DFT results

MgCdCu2O4 [#6], Pm order with 62% unlike pairs; PET-OMat-S (machine-learned potential); configurational energy relative to the ordered Pm structure containing 46% unlike pairs: -0.723 meV atom⁻¹
In8P3As5 [#6], Pm order with 33% unlike pairs; HSE06 (remark: doubtful: it includes the strain energy of another functional's geometry); configurational energy relative to the ordered Pm structure containing 46% unlike pairs: -0.075 meV atom⁻¹
Mg3Zn5O8 [#6], Pm order with 54% unlike pairs; optB88-vdW; configurational energy relative to the ordered Pm structure containing 46% unlike pairs: -0.760 meV atom⁻¹